LDA run on YNi2Zn (Pmma), (001) surface, 13.0 Å film finished: work function φ = 3.67 eV
HISS run on W3Mo2Ni (Amm2, No. 38), (010) surface plane, 9.7 Å slab finished: work function φ = 4.15 eV